| compound | symmetry | case | functional | remark | result | experiment |
|---|---|---|---|---|---|---|
| MgZn2O3 | P63mc | - | GGA-PBEsol | - | compression modulus 136 GPa | - |
| TaNb3P4 | P3m1, no. 156 | - | GGA-PBE | - | calculated density 6.175 g/cm³; mean nearest-neighbour distance 2.417 Å; unit-cell parameter a 3.435 Å; unit-cell edge length c 15.36 Å; ⟨d_NN⟩ (P site, 4-fold coordination) 2.435 Å | - |
| GaB2N3 | Imm2 | +0.8% biaxial strain in the (001) plane | GGA-PBEsol | - | unit-cell parameter a 2.746 Å; unit cell dimension b 8.298 Å; unit-cell edge length c 3.942 Å; calculated density 4.932 g/cm³; mean nearest-neighbour distance 1.626 Å; distance from nitrogen to the closest atom in its first coordination shell 1.570 Å | - |
| SiS2 (silicon(IV) sulfide) | P2_1/c, no. 14 | - | PBE+D3 | doubtful: it includes the strain energy of another functional's geometry | ΔH_f -0.7 eV atom⁻¹ | SiS2 (Ibam): formation enthalpy = -250.6 kJ/mol (298 K) |
| Ba2Co6P5 | I4/mmm, no. 139 | - | GGA-PBE | - | ΔH_f -0.8 eV atom⁻¹ | - |
| Ga3TeSeS | - | two-dimensional (2D) nanosheet, +1.5% in-plane biaxial strain | r²SCAN | - | electron affinity χ 4.0 eV | - |
| HfTiO4 | I41/amd | - | GGA-PBE | without LO-TO splitting | maximum zone-center phonon frequency (no LO-TO splitting) 891 cm^-1 | - |
| SnSiC2 | P6_3mc, no. 186 | under uniaxial strain of -1% in the [0001] direction | PET-OMat-S (machine-learned potential) | - | volume 13 Å³/atom | - |
| TaNbO5 | C2/m, no. 12 | P = 1.5 GPa | vdW-DF | - | calculated direct gap E_g,dir 1.846 eV | - |
| Nb3Ge (triniobium germanide) | Pm-3m, no. 221 | - | GGA-PBEsol | - | calculated density 8.773 g/cm³; mean nearest-neighbour distance 2.865 Å; unit-cell parameter a 4.051 Å; ⟨d_NN⟩ (Ge site, 12-fold coordination) 2.865 Å | Nb3Ge (β-W type, Pm-3n): density = 8.47 g/cm³ (X-ray density) |
| SrAl2TiO6 | P4/mmm | on the lattice of SrAl2ZrO6 | GGA-PBEsol | - | mean nearest-neighbour distance 1.972 Å; ⟨d_NN⟩ (Ti site, 12-fold coordination) 2.485 Å | - |
| AgGaSTe | R3m | - | GGA-PBEsol | - | calculated density 5.484 g/cm³; mean nearest-neighbour distance 2.388 Å; unit-cell parameter a 4.188 Å; ⟨d_NN⟩ (Ag site, 3-fold coordination) 2.470 Å | - |